harmonic transition-state theory on rev-vdW-DF2 gives the elementary step SiH₃SiH₂* → SiH₃* + SiH₂* over the Si termination of hexagonal MoSi₂(101̄1) (remark: this method missed its lab check on barriers; further bonds break past the saddle) a log10 of the backward rate constant in s⁻¹ (300 °C, per site at unit coverages) of 5.8.

harmonic transition-state theory on optB88-vdW//rev-vdW-DF2 gives the surface step MoO(OH)I₂* + H* → MoOI₂* + H₂O* on the (111) face of molybdenum (remark: the same calculation in rev-vdW-DF2 missed its lab check on barriers; a bond is so stretched that an adsorbate may be little more than its pieces; the barrier may be far too high, as the path may not begin at the reactant's lowest pose; probably too high; only an estimate, as no saddle converged) a log10 of the backward rate constant in s⁻¹ (300 °C, per site at unit coverages) of 2.4.